Computed values

At the r²SCAN level, Co1 Ga1 Rh6 (space group C2/m) shows a per-atom electron population of the occupied Ga(4p) states of 2.2 and a centre of gravity of the occupied Ga 4p states with respect to the Fermi energy of -4.14 eV.

According to r²SCAN, Ti3Mo3Ga2 (space group Pmm2) has a per-atom electron population of the occupied Ti(3d) states of 2.9, a centre of gravity of the occupied Ti 3d states with respect to the Fermi energy of -1.49 eV, a per-atom electron population of the occupied Mo(4d) states of 5.4, a centre of gravity of the occupied Mo 4d states with respect to the Fermi energy of -2.11 eV, a per-atom electron population of the occupied Ga(4s) states of 1.1 and a centre of gravity of the occupied Ga 4s states with respect to the Fermi energy of -7.19 eV.

At the HSE06 level, Gd2 O2 Te1 (space group I4/mmm) shows a theoretical Eg (direct) of 2.33 eV and a theoretical fundamental gap including spin–orbit effects of 1.96 eV.

At the r²SCAN level, Co1 Ge2 Ni1 (space group Pmc2₁) shows a DOS at the Fermi level of 0.23 per eV per atom.

At the r2SCAN+rVV10 level, Ba2 In1 Sb2 (space group Cmc2₁) shows a theoretical bandgap of 0.00 eV.

At the HSE06 level, Co1 Mn2 O6 Ti1 (space group R3) shows a theoretical Eg (direct) of 1.84 eV.

At the r²SCAN level, SrNi9P5 (space group P63/mmc) shows a ħω_p of 2.46 eV, a Fermi velocity vF (rms) of 2.37 ×10⁵ m/s, an electrical resistivity times electron MFP of 20.6 ×10⁻¹⁶ Ω m², an ωp,min of 1.73 eV, a ħω_p (max) of 2.75 eV and a resistivity–mean free path product along the best axis of 17.1 ×10⁻¹⁶ Ω m².

According to r2SCAN+rVV10, B1 F7 Sn2 (space group Pnma) has a DOS effective mass md* of the conduction band of 1.2 m₀, an effective DOS Nc (T = 300 K) of 3.4e+19 cm^-3, a spacing of the two lowest CBs of 0.04 eV, an effective mass (holes) of 7.8 m₀, a m*_DOS,h of 8.9 m₀ and an effective density of states in the valence band at 300 K of 6.7e+20 cm^-3.

At the r²SCAN level, B1 Ge2 Ru2 Sr1 (space group P4/mmm) shows a 11 component of the elastic stiffness tensor in Voigt notation of 330 GPa, a 12 component of the elastic stiffness tensor in Voigt notation of 97.7 GPa, a 13 component of the elastic stiffness tensor in Voigt notation of 49.5 GPa, a 33 component of the elastic stiffness tensor in Voigt notation of 178 GPa, a 44 component of the elastic stiffness tensor in Voigt notation of 69.0 GPa and a 66 component of the elastic stiffness tensor in Voigt notation of 115 GPa.

According to r2SCAN+U, Mn1 O6 Sn1 Zr1 (space group P4₂nm) has a mean atoms-in-molecules (AIM) charge on Mn of 2.08 e, a mean atoms-in-molecules (AIM) charge on Zr of 2.72 e, a mean atoms-in-molecules (AIM) charge on Sn of 2.60 e and a mean atoms-in-molecules (AIM) charge on O of -1.23 e.

At the GW (G₀W₀@HSE06) level, Bi5CuS8 (space group C2) shows a Z factor at the valence band edge of 0.74 and a spectral weight of the quasiparticle peak at the CBM of 0.80.

At the r2SCAN+U+rVV10 level, Cl6 Cu1 U1 (space group C2/m) shows an onset of opposite-spin states below the top of the valence band of 0.08 eV and a spin splitting between the conduction band edges of 0.33 eV.